Calculated properties

amorphous Ga-Zn mixed oxide with a molar Ga-to-Zn ratio of 1:1, O atom (bonded to 3 Ga and 1 Zn; 2.87 Å from the defect) at an O vacancy (charge 0; the missing O was bonded to 1 Ga and 2 Zn; nearest metals Ga at 1.5 Å, Zn at 1.6 Å, Zn at 1.7 Å, Zn at 3.5 Å and Zn at 3.6 Å) by HSE06 on r2SCAN geometries (remark: such values missed their lab check; a learned potential made the glass) → C_Q(¹⁷O) -3.89 MHz
elementary step H$_2$O$_2$_ad → 2 OH_ad on Ir(111) with an O precoverage of 9.7 × 10¹⁴ atoms/cm², supercell area of 1.03 nm² by harmonic transition-state theory on rev-vdW-DF2 (remark: this method missed its lab check on clean surfaces' barriers; the layer rearranges into a higher form than its reference, and a lower one may exist; a structure isn't fully relaxed; the search may have missed a lower arrangement of the layer) → log10 k$_{fwd}$ (s⁻¹) at 200 °C 11.1, log10 k$_{fwd}$ (s⁻¹) at 300 °C 11.4, log10 k$_{fwd}$ (s⁻¹) at 400 °C 11.7, log10 of the reverse rate coefficient in s⁻¹ per surface site at 300 °C, for unit coverages of the reacting species -4.0